DFT results

Formula; System; Method; Remark; Mean Cl–cation distance for Cl atoms bonded to 1 cation at the surface [Å]; Average Bader charge of surface Cl bonded to 1 cation [e]; ⟨dM–Cl⟩ for surface μ_2-Cl [Å]; Bader partial charge averaged over surface chlorine atoms bridging 2 cations [e]; ⟨dM–O⟩ for surface μ_3-O [Å]; Bader partial charge averaged over surface oxygen atoms bridging 3 cations [e]
free-standing ZrO₂ slab (parent phase: monoclinic P21/c, orientation: (001), cation layers: 6); surface loading of 2 HCl for every 27 Å² of each face; r²SCAN+rVV10; not checked against measurements; 2.55; -0.68; 2.64; -0.66; 2.08; -1.29